First-principles data

PBEsol predicts that δ′-niobium(III) nitride (-2% (10-10) biaxial strain) has a calculated band gap of 0.00 eV. In experiments on unstrained NbN (δ, cubic, Fm-3m), the band gap is 0 eV (a metal, no gap). PBE predicts that the Be-Ni-In-Al compound Be<sub>2</sub>NiInAl<sub>2</sub> in Pm (at 12 GPa) has a volume per atom of 13.4 Å³/atom. PBEsol gives MgZnO2 in Cm a volume per atom of 11.9 Å³/atom. PBE gives TaNbC2 in P3m1 a volume per atom of 11.3 Å³/atom.